bare Ru(0001), HfI4 adsorbed on a full inhibitor layer of trimethoxy(propyl)silane (bound by Si(nPr)(OMe)3 → SiC6H15O3* + ½ H2; 1.9 per nm²), less one molecule per cell,, 1.57 nm² cell by optB88-vdW//r2SCAN+rVV10 (remark: not checked against measurements) => molecular adsorption energy (negative if bound) -4.46 eV
amorphous Si₃N₄ with surface densities of 4.3 NH₂ and 4.3 NH per nm², bis(ethylcyclopentadienyl)ruthenium adsorbed on a full inhibitor layer of acetic acid (bound by AcOH + NH2* → C2H3O2* + NH3; 4.3 per nm²), 1.16 nm² of surface per supercell by r2SCAN+rVV10 (remark: not checked against measurements; one patch of a glass that a learned potential made; the slab has a lower form) => molecular adsorption energy (negative if bound) -0.85 eV
monoclinic ZrO₂(1̄11), hydroxylated (4.5 bridging OH per nm²), tricarbonyl(trimethylenemethane)ruthenium adsorbed on a full inhibitor layer of butanethiol (bound by BuSH + OH* → C4H9S* + H2O; 3.0 per nm²), 1.33 nm² of surface per supercell by rev-vdW-DF2//r2SCAN+rVV10 (remark: not checked against measurements; includes a rearrangement of the surface) => molecular adsorption energy (negative if bound) -0.63 eV
model SiOCH: methylated a-SiO₂, 2.8 Si-CH₃ nm⁻², 1.4 OH nm⁻², bis(cyclopentadienyl)dimethylhafnium adsorbed, 1.45 nm² of surface per supercell by r2SCAN+rVV10 (remark: not checked against measurements; one patch of a glass that a learned potential made; the slab may have a lower form) => molecular adsorption energy (negative if bound) -0.75 eV
bare tungsten(110), tetrakis(dimethylamido)molybdenum adsorbed on a full inhibitor layer of butanethiol (bound by BuSH → C4H9* + S* + ½ H2; 2.7 per nm²), less one molecule per cell,, 1.48 nm² of surface per supercell by r2SCAN+rVV10 (remark: not checked against measurements; it binds more strongly between the inhibitors) => molecular adsorption energy (negative if bound) -1.18 eV
bare platinum(111), HfCl4 adsorbed on a full inhibitor layer of 3-hexyne (bound by hexyne → C6H9* + ½ H2; 3.0 per nm²), less one molecule per cell,, 1.67 nm² of surface per supercell by optB88-vdW//r2SCAN+rVV10 (remark: not checked against measurements) => molecular adsorption energy (negative if bound) -1.21 eV
bare TiN(100), bis(ethylcyclopentadienyl)ruthenium adsorbed on a full inhibitor layer of dichlorodimethylsilane (bound by SiMe2Cl2 → SiC2H6Cl* + Cl*; 1.7 per nm²), 1.78 nm² cell by optB88-vdW//r2SCAN+rVV10 (remark: not checked against measurements) => molecular adsorption energy (negative if bound) -1.16 eV
a-TiO₂ (4.1 OH/nm²), dimethylbis(methylcyclopentadienyl)hafnium adsorbed, 1.46 nm² of surface per supercell by optB88-vdW//r2SCAN+rVV10 (remark: not checked against measurements; one patch of a glass that a learned potential made) => molecular adsorption energy (negative if bound) -1.44 eV